Within r2SCAN meta-GGA, Li interstitial at the Ga-core 90° Shockley partial dislocation in GaAs (F-43m) (Burgers vector 1/6⟨112⟩, line along ⟨110⟩, glide plane (111), core structure: glide set, with the double-period reconstruction, one defect per 16.0 Å of line) (remark: this method missed its lab check in Si; includes the potential of a charged line, which depends on the cell) is found to have a binding energy to the dislocation in charge state +1 (positive = attractive) of 0.59 eV.
Cu interstitial at the In-core 30° Shockley partial dislocation in InP (F-43m) (Burgers vector 1/6⟨112⟩, line along ⟨110⟩, glide plane (111), core structure: glide set, with its core atoms paired along the line, one defect per 16.7 Å of line) was studied in r2SCAN meta-GGA (remark: this method missed its lab check in Si; includes the potential of a charged line, which depends on the cell), where its Eb to the dislocation (Eb > 0 attractive), EF − E_VBM = 0.56 eV equals 0.42 eV and its Eb to the dislocation (Eb > 0 attractive), EF − E_VBM = 1.01 eV equals 0.42 eV.
Within dielectric-dependent r²SCAN hybrid on r²SCAN geometries, Ge-site S impurity at the 90-degree Shockley partial dislocation in Ge (Fd-3m) (Burgers vector 1/6⟨112⟩, line along ⟨110⟩, glide plane (111), core structure: glide set, with the double-period reconstruction, one defect per 16.1 Å of line) (remark: the same calculation in r2SCAN missed its lab check in Si; an electronic state is unsure) is found to have a segregation energy from the bulk (charge state +1) to the dislocation core (charge state 0), Fermi level at mid-gap, sign chosen so that positive means attraction of 1.45 eV.
Si-site Ru impurity at the 30-degree Shockley partial dislocation in Si (Fd-3m) (Burgers vector 1/6⟨112⟩, line along ⟨110⟩, glide plane (111), core structure: glide set, with its core atoms paired along the line, one defect per 15.4 Å of line) was studied in r2SCAN meta-GGA (remark: this method missed its lab check), where its binding energy to the dislocation in charge state 0 (positive = attractive) equals 0.08 eV.
Substitutional Ni on the Si site at the C-core 90° Shockley partial in SiC (F-43m) (Burgers vector 1/6⟨112⟩, line along ⟨110⟩, glide plane (111), core structure: glide set, with the double-period reconstruction, one defect per 12.3 Å of line) was studied in r2SCAN meta-GGA (remark: this method missed its lab check in Si), where its segregation energy from the bulk (charge state -1) to the dislocation core (charge state 0), Fermi level at mid-gap, sign chosen so that positive means attraction equals 1.40 eV, its binding energy to the dislocation in charge state 0 (positive = attractive) equals 1.40 eV and its binding energy to the dislocation in charge state -1 (positive = attractive) equals 1.26 eV.
Ga-site Ge at an a-type TED in GaN (P63mc) (Burgers vector 1/3⟨11-20⟩, line along [0001], glide plane (1-100), core structure: 8 ring, one defect per 10.4 Å of line) was studied in r2SCAN meta-GGA (remark: this method missed its lab check in Si; the clean core has a lower form, which was corrected for), where its Eb to the dislocation (Eb > 0 attractive), EF − E_VBM = 0.5 eV equals 0.51 eV and its Eb to the dislocation (Eb > 0 attractive), EF − E_VBM = 2.03 eV equals 1.69 eV.
Within r²SCAN on PBEsol geometries, substitutional In on the Au site at the 1/2⟨110⟩ 60° dislocation in Au (Fm-3m) (1/2⟨110⟩(111) slip system, dislocation line along ⟨110⟩, one defect every 8.7 Å along the dislocation) (remark: this method missed its lab check in other metals) is found to have a binding energy to the dislocation (positive = attractive) of 0.13 eV.
Within r2SCAN meta-GGA, a vacant Ga site at the Ga-core 90° Shockley partial dislocation in GaSb (F-43m) (Burgers vector 1/6⟨112⟩, line along ⟨110⟩, glide plane (111), core structure: glide set, with the double-period reconstruction, one defect per 17.3 Å of line) (remark: this method missed its lab check in Si; includes the potential of a charged line, which depends on the cell) is found to have a segregation energy from the bulk (charge state -3) to the dislocation core (charge state +1), Fermi level at mid-gap, sign chosen so that positive means attraction of 0.97 eV and a binding energy to the dislocation in charge state -1 (positive = attractive) of 0.90 eV.
Substitutional O on the P site at the Ga core of the Lomer edge dislocation in GaP (F-43m) (Burgers vector 1/2⟨110⟩, line along ⟨110⟩, glide plane (001), core structure: 5/7 ring, one defect per 15.4 Å of line) was studied in HSE06 on r²SCAN geometries (remark: the same calculation in r2SCAN missed its lab check in Si; includes the potential of a charged line, which depends on the cell; the crystal between the cell's cores is strongly sheared), where its Eb to the dislocation (Eb > 0 attractive), EF − E_VBM = 0.5 eV equals 1.90 eV and its Eb to the dislocation (Eb > 0 attractive), EF − E_VBM = 1.59 eV equals 1.58 eV.
Within dielectric-dependent r²SCAN hybrid on r²SCAN geometries, substitutional C on the N site at a perfect basal ⟨a⟩ screw dislocation in AlN (P63mc) (Burgers vector 1/3⟨11-20⟩, line along ⟨11-20⟩, core structure: shuffle set, in the middle of a six-membered ring, one defect per 12.4 Å of line) (remark: the same calculation in r2SCAN missed its lab check in Si) is found to have a binding energy to the dislocation in charge state -1 (positive = attractive) of 0.76 eV.
Na on Cd's site at the Cd core of the Frank partial of interstitial type in CdTe (F-43m) (b = 1/3⟨111⟩, line direction ⟨110⟩, stacking fault on (111), lowest-energy core structure found, one defect per 18.5 Å of dislocation line) was studied in r2SCAN meta-GGA (remark: this method missed its lab check in Si; the core shifts or is rebuilt, so it depends on the defects' spacing; includes the potential of a charged line, which depends on the cell), where its binding energy to the dislocation, positive if they attract, Fermi level 65% of the way up the gap, charge +1 at the core and -1 in the bulk equals 1.19 eV and its binding energy to the dislocation in charge state -1 (positive = attractive) equals 0.77 eV.
Au on Ta's site at the 1/2⟨111⟩ edge dislocation in Ta (Im-3m) (Burgers vector 1/2⟨111⟩, line along ⟨112⟩, glide plane (110), one defect per 8.0 Å of line) was studied in r²SCAN on PBEsol geometries (remark: this method missed its lab check), where its binding energy to the dislocation (positive = attractive) equals 0.15 eV.